HSE06 ΔSCF on r2SCAN+rVV10 geometries predicts that a surface O atom (bonded to H and Si, and to In of the adsorbate; donating an H bond to O; 0.3 Å below the adsorbate-free surface's top heavy atom) beside intact adsorbed InCl3 on amorphous SiO2 with 4.1 OH per nm² (coverage 0.69 per nm²) (remark: its lab check passed, but had no case like this; one small patch, and a learned potential made the glass; the surface is metastable, as it has a lower form) has a binding energy E$_b$ of the oxygen 1s level with respect to the vacuum level of the surface without adsorbates (calibrated to one measured line) of 539.06 eV and an O 1s binding energy shift relative to the substrate peak of 0.89 eV.